Compound  System  Theory  Remark  Initial-state O 1s binding-energy shift (relative to its element's mean in the defect-free film) [eV]  Initial-state O 1s binding-energy shift (relative to the same atom without the defect) [eV]
InGaZnO4 with an amorphous structure  O atom (bonded to 1 In, 1 Ga and 2 Zn; 3.83 Å from the defect) at interstitial H (charge -1; as H on metal; nearest metals Ga at 1.8 Å, In at 2.0 Å, Zn at 2.3 Å, Ga at 2.9 Å and In at 3.2 Å)  r2SCAN  not checked against measurements; a learned potential made the glass; usually not the lowest form at this charge; includes a lasting rearrangement of the glass; without the cell's charged background, about 0.2 eV higher per unit of positive charge; with the core hole its sign may differ  0.51  -0.04
non-crystalline In–Ga–Zn oxide with [In]:[Ga]:[Zn] = 1:1:2  O atom (bonded to 1 Ga and 2 Zn; to 1 In, 1 Ga and 2 Zn without the defect; 3.54 Å from the defect) at an O vacancy (charge +2; the missing O was bonded to 3 In and 1 Zn; nearest metals In at 2.1 Å, In at 2.2 Å, Zn at 2.4 Å, In at 2.8 Å and Zn at 3.5 Å)  r2SCAN  not checked against measurements; a learned potential made the glass; includes a lasting rearrangement of the glass; without the cell's charged background, about 0.2 eV higher per unit of positive charge; with the core hole its sign may differ  -0.10  -0.37